| Compound | Symmetry | Method | Bulk modulus K [GPa] |
|---|---|---|---|
| monoclinic GaIrMn₄ | P2₁/m | r2SCAN | 118 |
| Ti3V2MoB12 | P6/mmm | r2SCAN | 282 |
| trigonal K₂Fe₂O₇B₂ | P321 | r2SCAN+U+rVV10 | 51 |
| hexagonal Fe₄SmB | P6/mmm | r2SCAN | 145 |